transition-state theory on rev-vdW-DF2//r2SCAN+rVV10 gives the reaction Mo(NMe2)4 → Mo(NMe2)3* + NMe2* (Mo(NMe2)4 = tetrakis(dimethylamido)molybdenum) on a-HfO2 with an OH site density of 6.7 sites/nm² (surface cell area 1.19 nm², p = 10 Pa) (remark: this method missed its lab check on sticking probabilities; a lower path may exist; a spin crossing wasn't calculated; a structure isn't fully relaxed; crowded by its periodic images; one patch of a glass that a learned potential made; other bonds change too; the path was followed in a higher electronic state; with estimated vibrations) a log10 of the rate constant of the reaction from the adsorbed state in s⁻¹ (250 °C) of 0.1.